First-principles data

We ran DFT (PBEsol) on the (10-10) surface of hcp La [P63/mmc] (12.7 Å film) and found that its mean density of states in a window of roughly ±0.2 eV centred on EF is 1.839 states/eV per atom. When the (111) surface of YSn3 [Pm-3m] (10.6 Å film) is calculated with r2SCAN meta-GGA (remark: doubtful), the mean density of states in a window of roughly ±0.2 eV centred on EF is 0.553 states/eV per atom. We ran DFT (PBEsol) on the Heusler VCo2Al (110) surface (6.0 Å film) and found that its mean density of states in a window of roughly ±0.2 eV centred on EF is 0.971 states/eV per atom, its near-EF spin polarization is 1.95 % and its largest atomic spin magnetic moment is 0.221 μ_B. We ran SCC-DFTB (tight binding) on the hcp Ag (10-10) surface [P6_3/mmc, #194] (4.9 Å film) and found that its mean density of states in a window of roughly ±0.2 eV centred on EF is 0.354 states/eV per atom. When a two-dimensional structure of 1T-TiSe2 (4 layers) is calculated with DFT (PBEsol), the mean density of states in a window of roughly ±0.2 eV centred on EF is 0.311 states/eV per atom. We ran DFT-LDA on B2 ScRu [Pm-3m] and found that its mean density of states in a window of roughly ±0.2 eV centred on EF is 0.977 states/eV per atom and its Fermi velocity averaged over the Fermi surface is 4.945 10⁵ m/s. When the Ti2Ga (10-10) surface [P6_3/mmc, #194] (11.6 Å film) is calculated with vdW-DF-C09, the mean density of states in a window of roughly ±0.2 eV centred on EF is 1.446 states/eV per atom. We ran DFT (PBEsol) on BaPtZnGa [R3m] and found that its mean density of states in a window of roughly ±0.2 eV centred on EF is 0.505 states/eV per atom and its Fermi velocity averaged over the Fermi surface is 5.303 10⁵ m/s. We ran DFT (PBE) on the FeB-type YNi (010) surface (8.1 Å film) and found that its mean density of states in a window of roughly ±0.2 eV centred on EF is 0.752 states/eV per atom. We ran DFT (PBEsol) on the FeNiB2 (100) surface [Pmn2_1, #31] (6.1 Å film) (remark: doubtful) and found that its mean density of states in a window of roughly ±0.2 eV centred on EF is 0.485 states/eV per atom. We ran DFT (PBEsol) on a (010)-cut slab of TaW (about 9 Å thick ({110} on the underlying cubic axes)) and found that its mean density of states in a window of roughly ±0.2 eV centred on EF is 0.793 states/eV per atom. We ran DFT (PBEsol) on the body-centered cubic K (110) surface (14.8 Å film) and found that its mean density of states in a window of roughly ±0.2 eV centred on EF is 0.801 states/eV per atom. When the Co2Ni3Cu2 (11-20) surface [R3m, #160] (6.2 Å film) is calculated with DFT (PBE), the mean density of states in a window of roughly ±0.2 eV centred on EF is 1.141 states/eV per atom, the near-EF spin polarization is -70.93 % and the largest atomic spin magnetic moment is 1.922 μ_B. We ran DFT (PBEsol) on MnFeTe2 [P-3m1] and found that its mean density of states in a window of roughly ±0.2 eV centred on EF is 0.581 states/eV per atom, its Fermi velocity averaged over the Fermi surface is 3.302 10⁵ m/s and its largest atomic spin magnetic moment is 3.415 μ_B. When VMnP [P4/nmm] is calculated with DFT (PBE), the mean density of states in a window of roughly ±0.2 eV centred on EF is 0.768 states/eV per atom, the near-EF spin polarization is -28.43 % and the largest atomic spin magnetic moment is 1.540 μ_B. We ran r2SCAN meta-GGA on the anti-NiAs-type NbN (10-10) surface (5.1 Å film) and found that its mean density of states in a window of roughly ±0.2 eV centred on EF is 0.677 states/eV per atom. We ran DFT (PBEsol) on the CdCoO2 (10-10) surface [R-3m, #166] (5.3 Å film) and found that its mean density of states in a window of roughly ±0.2 eV centred on EF is 0.573 states/eV per atom, its near-EF spin polarization is -77.19 % and its largest atomic spin magnetic moment is 2.388 μ_B. When Al2Cu [Pmmm, #47] is calculated with MS2, the mean density of states in a window of roughly ±0.2 eV centred on EF is 0.290 states/eV per atom. We ran DFT (PBE) on a (110) film of MnZnS2 (about 7 Å thick ({100} on the underlying cubic axes), with Sn for the outermost Mn) and found that its mean density of states in a window of roughly ±0.2 eV centred on EF is 0.146 states/eV per atom and its largest atomic spin magnetic moment is 4.362 μ_B. We ran DFT-LDA on the SiC (10-10) surface [P6_3/mmc, #194] (12.4 Å film) and found that its mean density of states in a window of roughly ±0.2 eV centred on EF is 0.361 states/eV per atom. We ran DFT (PBEsol) on the (100) surface of Mo2CSi [Pmn21] (8.9 Å film) and found that its mean density of states in a window of roughly ±0.2 eV centred on EF is 0.757 states/eV per atom. When a sheet of 4Hb-TaSe2 [P63/mmc] (3 layers) is calculated with DFT (PBE), the mean density of states in a window of roughly ±0.2 eV centred on EF is 0.574 states/eV per atom. We ran DFT (PBEsol) on the (11-20) surface of hcp Rh [P63/mmc] (8.2 Å film) and found that its mean density of states in a window of roughly ±0.2 eV centred on EF is 1.643 states/eV per atom. We ran DFT (PBE) on rutile VO2 [P4_2/mnm, #136] and found that its mean density of states in a window of roughly ±0.2 eV centred on EF is 0.511 states/eV per atom, its near-EF spin polarization is 96.65 % and its largest atomic spin magnetic moment is 1.051 μ_B. We ran r2SCAN meta-GGA on AgCoNiAl3 [P3m1] and found that its mean density of states in a window of roughly ±0.2 eV centred on EF is 0.439 states/eV per atom. We ran DFT-LDA on Ru [Fm-3m, #225] and found that its mean density of states in a window of roughly ±0.2 eV centred on EF is 1.029 states/eV per atom and its Fermi velocity averaged over the Fermi surface is 7.135 10⁵ m/s. When the WMoSi4 (110) surface [Cmme, #67] (3.9 Å film) is calculated with WC, the mean density of states in a window of roughly ±0.2 eV centred on EF is 0.518 states/eV per atom. When CuAl2-type Ta2Ni is calculated with optB88-vdW, the mean density of states in a window of roughly ±0.2 eV centred on EF is 1.022 states/eV per atom. We ran WC on Ni2B [I4/mcm, #140] and found that its mean density of states in a window of roughly ±0.2 eV centred on EF is 0.624 states/eV per atom. We ran vdW-DF-C09 on Fe2Co2Ni [C2/m, #12] and found that its mean density of states in a window of roughly ±0.2 eV centred on EF is 0.964 states/eV per atom, its near-EF spin polarization is -61.26 % and its largest atomic spin magnetic moment is 2.608 μ_B. We ran DFT (PBEsol) on the (0001) surface of ScCd3 [P63/mmc] (7.4 Å film) (remark: doubtful) and found that its mean density of states in a window of roughly ±0.2 eV centred on EF is 0.580 states/eV per atom. When a (110)-cut slab of LiAl (about 11 Å thick, with Ag for the outermost Li) is calculated with DFT (PBE) (remark: doubtful), the mean density of states in a window of roughly ±0.2 eV centred on EF is 0.227 states/eV per atom.